First-principles data

Compound, Symmetry, System, Theory, True shear stress τ at γ = 1.4% [GPa], True shear stress τ at γ = 3.5% [GPa], True shear stress τ at γ = 7% [GPa], True shear stress τ at γ = 10.5% [GPa], True shear stress τ at γ = 14% [GPa], True shear stress τ at γ = 15.8% [GPa]
RhSi, #198, "B20 structure, in shear on (001) along [100], other stresses relaxed", PBEsol, 1.43, 3.56, 6.95, 9.85, 11.9, 12.3